DFT results

- Ge₂Ni₄Sc₃Si₂ [Immm, No. 71], Cu-for-Ni substitution (Cu_Ni), 12.5% Cu doping: r2SCAN meta-GGA density of electronic states g(E) within roughly 0.4 eV on either side of the Fermi level 0.461 states/eV per atom
- RhZn7 [Fm-3m], neutral C interstitial, 32-atom cell: OFR2 density of electronic states g(E) within roughly 0.4 eV on either side of the Fermi level 0.303 states/eV per atom
- AuBi₂Cu₅Sn₄ [P3m1, No. 156], neutral Sn-site vacancy (V_Sn) (site 2 of 4), simulation box of 36 atoms: DFT (PBEsol) density of electronic states g(E) within roughly 0.4 eV on either side of the Fermi level 0.383 states/eV per atom
- CaGaNi₂ [C2/m, No. 12]: HSE06 hybrid DFT density of electronic states g(E) within roughly 0.4 eV on either side of the Fermi level 0.354 states/eV per atom
- La2PdSi3 [Fmmm], neutral La vacancy (next to 4 Pd and 8 Si), 24-atom cell: HSE06 hybrid DFT density of electronic states g(E) within roughly 0.4 eV on either side of the Fermi level 0.292 states/eV per atom
- Ni₃PdSn₄Sr₂ [P4̄m2, No. 115], neutral Ni-on-Sn antisite defect (Ni_Sn) (site 3 of 3), simulation box of 30 atoms: AM05 density of electronic states g(E) within roughly 0.4 eV on either side of the Fermi level 0.669 states/eV per atom
- C₅Ti₂WZr₂ [R3m, No. 160], neutral W-site vacancy (V_W), simulation box of 40 atoms: HSEsol density of electronic states g(E) within roughly 0.4 eV on either side of the Fermi level 0.168 states/eV per atom
- CsCl-type ruthenium monosilicide [Pm3̄m, No. 221]: WC density of electronic states g(E) within roughly 0.4 eV on either side of the Fermi level 0.150 states/eV per atom
- Al₁₁PbRu₂ [P1, No. 1], two solute atoms far from each other: DFT (PBEsol) (remark: doubtful: the average over energy may be far from the value at the Fermi level itself, and can even change the other way) density of electronic states g(E) within roughly 0.4 eV on either side of the Fermi level 0.324 states/eV per atom
- S₂Se₂VW [P1, No. 1], Bi-for-S substitution (Bi_S) (site 4 of 4), site fraction 1/8: rVV10 (remark: doubtful: the cells may differ in a second way, such as a distortion that only some of them made, so their differences needn't come from the stated change) density of electronic states g(E) within roughly 0.4 eV on either side of the Fermi level 0.597 states/eV per atom
- IrNb [Pmma, No. 51], Zn-for-Ir substitution (Zn_Ir) (site 1 of 2), site fraction 1/12: HSE06 hybrid DFT (remark: doubtful: the average over energy may be far from the value at the Fermi level itself, and can even change the other way) density of electronic states g(E) within roughly 0.4 eV on either side of the Fermi level 0.655 states/eV per atom
- A15 PtV₃ [Pm3̄n, No. 223], Hf-for-vanadium substitution (Hf_V), 16.7% Hf doping: DFT (PBEsol) density of electronic states g(E) within roughly 0.4 eV on either side of the Fermi level 1.138 states/eV per atom
- HfMoN₂ [P312, No. 149]: v2-sregTM density of electronic states g(E) within roughly 0.4 eV on either side of the Fermi level 0.329 states/eV per atom
- AlIn₂Zr₃ [P4/mmm, No. 123], Sn-for-Al substitution (Sn_Al), site fraction 1/4: HSE06 hybrid DFT density of electronic states g(E) within roughly 0.4 eV on either side of the Fermi level 0.489 states/eV per atom
- In₂Ni₃Se₂ shandite: HSE12s density of electronic states g(E) within roughly 0.4 eV on either side of the Fermi level 0.268 states/eV per atom
- rock-salt indium phosphide, Te-for-In substitution (Te_In), site fraction 1/27: DFT (PBEsol) (remark: doubtful) density of electronic states g(E) within roughly 0.4 eV on either side of the Fermi level 0.394 states/eV per atom
- Mo₂P₃ [P6̄m2, No. 187], Te-for-P substitution (Te_P) (6-fold site), site fraction 1/21: r²SCAN-L density of electronic states g(E) within roughly 0.4 eV on either side of the Fermi level 0.293 states/eV per atom
- YCu3Ga2 [Cmmm]: vdW-DF-C09 density of electronic states g(E) within roughly 0.4 eV on either side of the Fermi level 0.371 states/eV per atom
- Al₃Co₂Ti [P4/mmm, No. 123], neutral Ti-on-Co antisite defect (Ti_Co), simulation box of 24 atoms: MS-B86bl density of electronic states g(E) within roughly 0.4 eV on either side of the Fermi level 0.637 states/eV per atom
- Pt2Bi3Te [P-3], Pb substituting for Pt (next to 6 Bi), 1 in 12: r2SCAN meta-GGA density of electronic states g(E) within roughly 0.4 eV on either side of the Fermi level 0.439 states/eV per atom
- ordered Ge₁.₇₅Si₀.₂₅C [P3m1, No. 156], neutral Ge-site vacancy (V_Ge) (site 2 of 7), simulation box of 36 atoms: DFT (PBEsol) density of electronic states g(E) within roughly 0.4 eV on either side of the Fermi level 0.154 states/eV per atom
- ordered Hf₀.₅Zr₀.₅Se₁.₅Te₀.₅ [P3̄m1, No. 164], neutral Se-site vacancy (V_Se) (site 1 of 3), simulation box of 36 atoms: r²SCAN+D3(BJ) density of electronic states g(E) within roughly 0.4 eV on either side of the Fermi level 0.338 states/eV per atom
- La₄Rh [I4₁/amd, No. 141], Sr-for-La substitution (Sr_La), site fraction 1/24: rev-vdW-DF2 density of electronic states g(E) within roughly 0.4 eV on either side of the Fermi level 1.304 states/eV per atom
- FeTa₅ [C2/m, No. 12]: r2SCAN meta-GGA density of electronic states g(E) within roughly 0.4 eV on either side of the Fermi level 0.898 states/eV per atom, spin polarization P close to the Fermi level -1.44 %, Voigt–Reuss–Hill shear modulus 64.81 GPa, Hill-averaged Young's modulus 174.9 GPa, maximum local spin moment 1.622 μ_B, Poisson's ratio from the Hill-averaged bulk and shear moduli 0.349
- GaIr₂Ti [P4/mmm, No. 123]: v2-sregTM density of electronic states g(E) within roughly 0.4 eV on either side of the Fermi level 0.502 states/eV per atom
- AuY₂Zn [P4/mmm, No. 123], neutral Au-site vacancy (V_Au), simulation box of 32 atoms: HSE06 hybrid DFT density of electronic states g(E) within roughly 0.4 eV on either side of the Fermi level 0.537 states/eV per atom
- rock-salt hafnium carbide, Ag-for-Hf substitution (Ag_Hf), site fraction 1/16: r2SCAN meta-GGA density of electronic states g(E) within roughly 0.4 eV on either side of the Fermi level 0.182 states/eV per atom
- ordered Sn₀.₅Si₁.₅GeC [Pm, No. 6], neutral Si-site vacancy (V_Si) (site 5 of 6), simulation box of 32 atoms: DFT-LDA density of electronic states g(E) within roughly 0.4 eV on either side of the Fermi level 0.201 states/eV per atom
- LaPt6Ga4 [P-6m2], Li substituting for Ga (9-fold site), 1 in 12: HISS density of electronic states g(E) within roughly 0.4 eV on either side of the Fermi level 0.311 states/eV per atom
- CsK₂O₄Os [I4̄m2, No. 119], Ir-for-Os substitution (Ir_Os), site fraction 1/4: r²SCAN+D3(BJ)-ATM density of electronic states g(E) within roughly 0.4 eV on either side of the Fermi level 0.315 states/eV per atom, spin polarization P close to the Fermi level 95.56 %, net spin magnetic moment per cell 5 μ_B, maximum local spin moment 1.020 μ_B
- AlCu₃Ti₄ [P4mm, No. 99], neutral Cu-site vacancy (V_Cu) (site 3 of 3), simulation box of 32 atoms: DFT-LDA density of electronic states g(E) within roughly 0.4 eV on either side of the Fermi level 0.630 states/eV per atom
- BaAg2Bi2 [Cmme]: r2SCAN meta-GGA density of electronic states g(E) within roughly 0.4 eV on either side of the Fermi level 0.301 states/eV per atom